Calculated properties

We ran a learned potential, quasi-harmonic to first order, on a structure that the potential relaxed and DFT didn't on skutterudite nickel triphosphide and found that its thermal expansion along c at 300 K by a learned potential is 7.1 10⁻⁶/K.

We ran a learned potential, quasi-harmonic to first order, on a structure that the potential relaxed and DFT didn't on G-phase Ni16Mg6Si7 and found that its thermal expansion along c at 300 K by a learned potential is 11.2 10⁻⁶/K.

We ran a learned potential, quasi-harmonic to first order, on a structure that the potential relaxed and DFT didn't on In3Rh3Ge4 (Im-3m, no. 229) and found that its thermal expansion along c at 300 K by a learned potential is 10.4 10⁻⁶/K.

We ran a learned potential, quasi-harmonic to first order, on a structure that the potential relaxed and DFT didn't on V5B3C (Cmcm) and found that its thermal expansion along c at 300 K by a learned potential is 3.7 10⁻⁶/K.

When La2MgRu (Fm-3m) is calculated with a learned potential, quasi-harmonic to first order, on a structure that the potential relaxed and DFT didn't, the thermal expansion along c at 300 K by a learned potential is 9.4 10⁻⁶/K.

We ran a learned potential, quasi-harmonic to first order, on a structure that the potential relaxed and DFT didn't on CoLi2O3 (Fddd, no. 70) and found that its thermal expansion along c at 300 K by a learned potential is 13.1 10⁻⁶/K.

When Bi4Pd5Dy4 (P-43m, no. 215) is calculated with a learned potential, quasi-harmonic to first order, on a structure that the potential relaxed and DFT didn't, the thermal expansion along c at 300 K by a learned potential is 13.8 10⁻⁶/K.

We ran a learned potential, quasi-harmonic to first order, on a structure that the potential relaxed and DFT didn't on ZnCd2Rh5B2 (P4/mbm, no. 127) and found that its thermal expansion along c at 300 K by a learned potential is 8.8 10⁻⁶/K.

We ran a learned potential, quasi-harmonic to first order, on a structure that the potential relaxed and DFT didn't on Y2Ca2Sb3 (I213, no. 199) and found that its thermal expansion along c at 300 K by a learned potential is 12.8 10⁻⁶/K.

We ran a learned potential, quasi-harmonic to first order, on a structure that the potential relaxed and DFT didn't on ZnMo2B2 (Pmmn, no. 59) and found that its thermal expansion along c at 300 K by a learned potential is 11.7 10⁻⁶/K.

We ran a learned potential, quasi-harmonic to first order, on a structure that the potential relaxed and DFT didn't on InIr2Lu (Fm-3m, no. 225) and found that its thermal expansion along c at 300 K by a learned potential is 8.5 10⁻⁶/K.

When Pd16S7 (I-43m, no. 217) is calculated with a learned potential, quasi-harmonic to first order, on a structure that the potential relaxed and DFT didn't, the thermal expansion along c at 300 K by a learned potential is 10.2 10⁻⁶/K.

We ran a learned potential, quasi-harmonic to first order, on a structure that the potential relaxed and DFT didn't on Nd4N3S (Pm-3m, no. 221) and found that its thermal expansion along c at 300 K by a learned potential is 16.0 10⁻⁶/K.

We ran a learned potential, quasi-harmonic to first order, on a structure that the potential relaxed and DFT didn't on CrLuC2 (Pnma, no. 62) and found that its thermal expansion along c at 300 K by a learned potential is 5.2 10⁻⁶/K.

When BeCo2Si (Fm-3m, no. 225) is calculated with a learned potential, quasi-harmonic to first order, on a structure that the potential relaxed and DFT didn't, the thermal expansion along c at 300 K by a learned potential is 9.2 10⁻⁶/K.

When Ta2IrAlO8 (Imm2, no. 44) is calculated with a learned potential, quasi-harmonic to first order, on a structure that the potential relaxed and DFT didn't, the thermal expansion along c at 300 K by a learned potential is 7.0 10⁻⁶/K.